Simulation summary

Formula	Symmetry	Method	Bulk modulus [GPa]
HgAgSr₂	Amm2	PET-OMAD-S (machine-learned potential)	28
Rh₂MgSrN₂	P4/mmm	r2SCAN meta-GGA	111
Al5P4Sb	Imm2	PET-OMAD-S (machine-learned potential)	74
La₂EuO₄I	P4/mmm	MACE-MPA-0 (machine-learned potential)	60